DFT results

* SiC (space group P63mc, hexagonal), molybdenum on the silicon sublattice at the Si core of a basal 30° Shockley partial, 4H polytype, Burgers vector 1/3⟨1-100⟩, line along ⟨11-20⟩, glide plane (0001), core structure: glide set, with its core atoms paired along the line, one defect per 12.3 Å of line: DFT (r2SCAN) dNN(Mo), bulk, q = 0 2.03 angstrom, Löwdin partial charge of Mo in the bulk for the 0 charge state 0.96 e, Hirshfeld μ(Mo), bulk site, charge state 0 1.46 μB, ΔV_rel (bulk, q = 0) 7.7 Å3